First-principles data

Compound, Symmetry, Case, Theory, Remark, Formation enthalpy [eV per atom]
mercury zinc selenide HgZnSe2, "P3m1, trigonal", -, PBE+D3(BJ), doubtful: it includes the strain energy of another functional's geometry, -0.39
gallium aluminum nitride Ga2AlN3, "Imm2, orthorhombic", -, MACE-MPA-0 (machine-learned potential), -, -0.84
intermetallic TiTaRu2Al2, "Pmm2, orthorhombic", -, DFT (PBE), doubtful: it includes the strain energy of another functional's geometry, -0.43
In3Al3P3SbAs2, "P31m, trigonal", -, DFT-LDA, -, -0.27
hafnium titanium nitride HfTi2N3, "P-3m1, trigonal", -, BLYP, doubtful: it includes the strain energy of another functional's geometry, -1.84
GeHfO4, "P63mc, hexagonal", -, revPBE, -, -2.27
spinel CuTiCrS4, "Imma, orthorhombic", -, DFT (PBEsol), -, -0.95
In2BrI, Amm2, "sheet, 1 layer", DFT-LDA, -, -0.72